Calculated properties

With LAK on r2SCAN geometries, we obtain for an H atom (of a hydroxyl; nearest O at 0.969 and 2.16 Å; its O has Ga at 2.07 Å (which has 5 O), In at 2.27 Å (5 O), In at 2.35 Å (6 O)) at interstitial H (charge -1; as a hydroxyl; nearest metals Ga at 2.4 Å, In at 2.6 Å, In at 2.7 Å, In at 3.2 Å and In at 3.2 Å) in amorphous 2:2:1 indium-gallium-zinc oxide (remark: such values missed their lab check, which had only other elements; a learned potential made the glass; metals trap two of the electrons, and in HSE06 such forms are almost never as stable as charge +1; includes a lasting rearrangement of the glass) a quadrupole coupling C_Q of ²H of 0.289 MHz and a field-gradient asymmetry η of 0.05.